First-principles data

Crystal, Case, Functional, Remark, Result
amorphous HfO2 with 6.7 OH per nm², "reaction O-H* + BuCCH → O-(BuCCH·H)* (BuCCH = 1-hexyne), 1.19 nm² cell, gas at 10 Pa", transition-state theory on rev-vdW-DF2//r2SCAN+rVV10, this method missed its lab check on sticking probabilities; a lower path may exist; one patch of a glass that a learned potential made, log10(k/s⁻¹) from the adsorbed state at 250 °C -4.0
reaction C2* → 2 C* on Co/Si-terminated CoSi(100) precovered with 15.4 Si per nm², supercell area of 1.17 nm², optB88-vdW//rev-vdW-DF2, "the same calculation in rev-vdW-DF2 missed its lab check on clean surfaces' barriers; the surface itself rearranges; the layer rearranges into a higher form than its reference, and a lower one may exist", "forward activation barrier from the adsorbed reactant 1.10 eV; E_a of the reverse step, with the products adsorbed apart as the reference 1.88 eV; ΔE_TS relative to the clean surface (gas-phase reference for both) -1.38 eV"
bare (110)-oriented molybdenum surface, "surface Mo atom (bonded to 10 Mo, and to O and Mo of the adsorbate; level with the adsorbate-free surface's top heavy atom; one of 2 alike) beside reacted MoO2Cl2 (split into ClMo (on Mo), 2 × O (on Mo) and Cl (on Mo)), 0.89 nm⁻² coverage", r2SCAN+rVV10, other products may be lower, shortest Mo–Mo bond 2.62 Å; upper end of the Mo–Mo bond-length range 3.30 Å; distance from surface Mo to the bonded O atom of the adsorbate 2.10 Å; bond length from surface Mo to adsorbate Mo 2.48 Å
cleavage of the B–O bond in the borosilicate glass model cluster BF2–OSi(OH)3 by aqueous F⁻, "3 additional explicit water molecules, 1 M etchant, associative mechanism", LC-ωPBE-D3(BJ)/SMD//B3LYP-D4, "this method missed its lab check; no saddle was found, so a constrained structure stands in for it; in ωB97M-V/SMD it lies below a neighboring minimum, so is no barrier from that side", "ΔG_TS1 relative to the sum of the isolated reactants (B–O bond making, T = 25 °C) 16.0 kJ/mol"